{"formula": "beta-Si3N4", "sg": "P63/m", "case": "interstitial Fe, charge -2, spin 1, about Cs symmetry, nucleus: N with 3 Si at 1.75 to 1.79 Å, 2.45 Å from the atom with the most spin", "xc": "DD-PBE0 on HSE06 geometries", "isotropic ¹⁴N hyperfine coupling a [MHz]": 2.06, "axial ¹⁴N hyperfine coupling b (A∥ = a + 2b) [MHz]": 0.57, "quadrupole coupling eQVzz/h of ¹⁴N [MHz]": -1.66, "net spin on the atom (in its Voronoi cell) [electrons]": 0.006}